DFT results

formula; symmetry; case; theory; remark; ²⁷Al quadrupolar coupling constant [MHz]; ∫(ρ↑ − ρ↓) dV over the atom's Voronoi cell [electrons]
wurtzite AlN; P63mc; Zr on Al's site next to interstitial N, charge -1, spin 1/2, about C1 symmetry, nucleus: Al with 4 N at 1.78 to 1.92 Å, 1.78 Å from the atom with the most spin; DD-PBE0 on HSE06 geometries; this charge is never the stable one; 9.77; 0.010
α-Al2O3; R-3c; interstitial Ta, charge 0, spin 1/2, about C1 symmetry, nucleus: Al with 5 O at 1.84 to 2.09 Å, 2.58 Å from the atom with the most spin; DD-PBE0 on HSE06 geometries; -; -15.5; 0.000